DFT results

## cubic trimolybdenum silicide (Mo$_3$Si) (Pm$\bar{3}$n), random distribution of interstitial oxygen, 12.0 per 100 lattice sites
DFT (PBEsol) results
remark: the interstitials may not be on their most stable site
typical nearest-neighbour O–O separation: 2.92 Å
typical distance d(O–Si) to the closest Si atom: 1.73 Å
typical distance d(O–Mo) to the closest Mo atom: 2.05 Å
typical nearest-neighbour Si–Si separation: 3.99 Å
typical distance d(Si–Mo) to the closest Mo atom: 2.56 Å
typical nearest-neighbour Mo–Mo separation: 2.44 Å